Within vdW-DF-C09, Ni$_3$PtAg$_5$ (space group Imm2) (spin-restricted) (remark: doubtful: it includes the strain energy of another functional's geometry) is found to have an E − E(FM start) of 3.41 meV per Ni atom.
Within LDA, Pt$_4$Ni$_3$Sn (space group I4/mmm) (spin-restricted) (remark: doubtful: it includes the strain energy of another functional's geometry) is found to have an E − E(FM start) of 8.66 meV per Ni atom.
CsNiO$_2$ (space group Cmcm) (spin-restricted) was studied in WC (remark: doubtful: it includes the strain energy of another functional's geometry), where its E − E(FM start) equals 53.99 meV per Ni atom.
Within r2SCAN, Sr$_2$NiO$_2$Cl$_2$ (space group I4/mmm) (AFM, alternating (110) planes) (remark: doubtful: it includes the strain energy of another functional's geometry) is found to have an E − E(FM start) of 64.51 meV per Ni atom.
Within AM05, Ni$_5$Sn (space group R32) (AFM, alternating (10$\bar{1}$0) planes) (remark: doubtful: it includes the strain energy of another functional's geometry) is found to have an E − E(FM start) of 0.15 meV per Ni atom.
Within r2SCAN, Pt5Ni (space group P4/mmm) (spins alternating (001) planes) (remark: doubtful: differences from other cells or methods may come from unequal k-meshes, smearings or other settings) is found to have an E − E(FM start) of -17.27 meV per Ni atom.
Rb$_2$LiNiF$_6$ (space group Fm$\bar{3}$m) (AFM, alternating (111) planes) was studied in r2SCAN-L (remark: doubtful: it includes the strain energy of another functional's geometry), where its E − E(FM start) equals 19.50 meV per Ni atom.
hexagonal cesium nickel fluoride (space group P6$_3$/mmc) (spin-restricted) was studied in WC (remark: doubtful: it includes the strain energy of another functional's geometry), where its E − E(FM start) equals 1206 meV per Ni atom.
Within LDA, CsRbCdNiF6 (space group F-43m) (no spin) (remark: doubtful: it includes the strain energy of another functional's geometry) is found to have an E − E(FM start) of 759.1 meV per Ni atom.
Within HSE06, Ni$_7$Zn$_3$ (space group C2/m) (spin-restricted) (remark: doubtful: it includes the strain energy of another functional's geometry) is found to have an E − E(FM start) of 157.8 meV per Ni atom.
Pt$_7$Ni$_2$ (space group P$\bar{3}$1m) (AFM, alternating (11$\bar{2}$0) planes) was studied in r2SCAN (remark: doubtful: it includes the strain energy of another functional's geometry), where its E − E(FM start) equals 9.35 meV per Ni atom.
Within HSE06, MgPt$_2$Ni (space group P4/mmm) (AFM, alternating (100) planes) (remark: doubtful: it includes the strain energy of another functional's geometry) is found to have an E − E(FM start) of -28.16 meV per Ni atom.
Au$_3$Ni$_5$ (space group I$\bar{4}$m2) (spin-restricted) was studied in BLYP (remark: doubtful: it includes the strain energy of another functional's geometry), where its E − E(FM start) equals 37.77 meV per Ni atom.
Within HSE06, NiAg (space group Pmma) (AFM, alternating (100) planes) (remark: doubtful: it includes the strain energy of another functional's geometry) is found to have an E − E(FM start) of 32.51 meV per Ni atom.
Within r2SCAN, Ni$_3$Au$_4$ (space group I4/mmm) (AFM, alternating (110) planes) (remark: doubtful: it includes the strain energy of another functional's geometry) is found to have an E − E(FM start) of 44.49 meV per Ni atom.
Within LDA, Pt$_4$NiAg (space group P4/mmm) (spin-restricted) (remark: doubtful: it includes the strain energy of another functional's geometry) is found to have an E − E(FM start) of -25.99 meV per Ni atom.
Within r2SCAN, Ni$_8$N (space group Fm$\bar{3}$m) (AFM, alternating (001) planes) (remark: doubtful: it includes the strain energy of another functional's geometry) is found to have an E − E(FM start) of -0.03 meV per Ni atom.
Within AM05, NiNbGe$_2$ (space group P4/nmm) (spin-restricted) (remark: doubtful: it includes the strain energy of another functional's geometry) is found to have an E − E(FM start) of 3.25 meV per Ni atom.
HfTaNb$_2$Ni$_4$Si$_8$ (space group I4mm) (AFM, alternating (110) planes) was studied in HSEsol (remark: doubtful: it includes the strain energy of another functional's geometry), where its E − E(FM start) equals 101.9 meV per Ni atom.
Within HSE06, La$_2$NiGaO$_6$ (space group C2/m) (AFM, alternating (001) planes) (remark: doubtful: it includes the strain energy of another functional's geometry) is found to have an E − E(FM start) of -5.44 meV per Ni atom.
Ni$_6$AgAu (space group P4/mmm) (spin-restricted) was studied in optB86b-vdW (remark: doubtful: it includes the strain energy of another functional's geometry), where its E − E(FM start) equals 30.64 meV per Ni atom.
K$_2$NiPbO$_4$ (space group P2/m) (spin-restricted) was studied in HSE06 (remark: doubtful: it includes the strain energy of another functional's geometry), where its E − E(FM start) equals 1941 meV per Ni atom.
Within LDA, Sr2NiO4 (space group I4/mmm) (no spin) (remark: doubtful: it includes the strain energy of another functional's geometry) is found to have an E − E(FM start) of 11.40 meV per Ni atom.
Ni3In (space group P63/mmc) (no spin) was studied in r2SCAN (remark: doubtful: it includes the strain energy of another functional's geometry), where its E − E(FM start) equals 17.48 meV per Ni atom.
Within r2SCAN, PtNi$_4$Zn (space group Cmmm) (AFM, alternating (001) planes) (remark: doubtful: it includes the strain energy of another functional's geometry) is found to have an E − E(FM start) of 59.31 meV per Ni atom.
Sn2NiF6 (space group P-3) (spins alternating (10-11) planes) was studied in HSE06 (remark: doubtful: it includes the strain energy of another functional's geometry), where its E − E(FM start) equals 3.33 meV per Ni atom.
Within r2SCAN, Pd$_3$NiAu$_2$ (space group P4/mmm) (AFM, alternating (001) planes) (remark: doubtful: it includes the strain energy of another functional's geometry) is found to have an E − E(FM start) of 9.59 meV per Ni atom.
Within BLYP, Pt$_5$Ni$_3$ (space group Cmmm) (spin-restricted) (remark: doubtful: it includes the strain energy of another functional's geometry) is found to have an E − E(FM start) of 53.17 meV per Ni atom.
MgNi$_2$O$_5$ (space group Cmcm) (spin-restricted) was studied in vdW-DF (remark: doubtful: it includes the strain energy of another functional's geometry), where its E − E(FM start) equals 113.2 meV per Ni atom.
MgNi$_8$ (space group I4/mmm) (AFM, alternating (001) planes) was studied in N12 (remark: doubtful: it includes the strain energy of another functional's geometry), where its E − E(FM start) equals 14.60 meV per Ni atom.
Ag$_2$NiGeSe$_4$ (space group I$\bar{4}$) (spin-restricted) was studied in LDA (remark: doubtful: it includes the strain energy of another functional's geometry), where its E − E(FM start) equals -2.68 meV per Ni atom.
Within vdW-DF2, Pt$_3$Ni$_2$ (space group P$\bar{1}$) (AFM, alternating (100) planes) (remark: doubtful: it includes the strain energy of another functional's geometry) is found to have an E − E(FM start) of 33.36 meV per Ni atom.